B2GP-PLYP-D3(BJ)//ωB97X-D3(BJ) predicts that the gas-phase dissociative ionization e⁻ + SnCl2I → SnClI + Cl⁺ + 2 e⁻ (remark: not checked against measurements) has a thermochemical threshold energy at 0 K of 14.79 eV.

r2SCAN gives Si (Fd-3m) with Te on 0.781% of the Si sites (3.9×10²⁰ cm⁻³) (periodic array of neutral dopants, at the undoped r2SCAN lattice) (remark: not checked against measurements) a computed change in the band gap from the dopants' lattice strain alone of 0.007 eV.